Simulation summary

* TaTiVSnS₈ (P2/m): r2SCAN+D3(BJ) density of states within about 0.4 eV of the Fermi level 0.232 states/eV per atom, spin polarisation near the Fermi level 64.22 %, largest spin moment on one atom 1.655 μB, energy of mixing from TaV2SnS8 and TaTi2SnS8 in the P2/m structure -6.560 meV/atom
* YCoAl₂ (001) (Cmcm), 7.0 Å thick: WC (remark: doubtful: it includes the strain energy of another functional's geometry) surface energy 1.79 J/m²
* Zr5TiC6 (C2/m), (100) surface, 6.9 Å film: r²SCAN surface energy 1.64 J/m²
* Hf₂Ti₃VN₆ (Pm), neutral hafnium on the titanium site (site 2 of 3), supercell of 24 atoms: PBEsol+DMFT largest lasting moment of a d shell in the paramagnet 2.092 μB, largest instantaneous moment of a d shell 2.501 μB